First-principles data

| Crystal | Symmetry | Case | Method | Remark | Result |
|---|---|---|---|---|---|
| Nb2N (niobium subnitride) | P-31m, no. 162 | F interstitial, under 1 bar of F2, if no compound forms | PBEsol on rescaled r2SCAN geometries | not checked against measurements; beyond the dilute limit, so only a formal value | log10 of the solubility in F atoms per host atom (100 °C) 0.1 |
| ZrC (zirconium(IV) carbide) | Fm-3m, no. 225 | F interstitial, F takes a site of C and pushes that atom out, under 1 bar of F2, if no compound forms | PBEsol on rescaled r2SCAN geometries | not checked against measurements; beyond the dilute limit, so only a formal value | log10 of the solubility in F atoms per host atom (100 °C) 5.4; log10 of the solubility in F atoms per host atom (400 °C) 1.6; log10 of the solubility in F atoms per host atom (800 °C) 0.0 |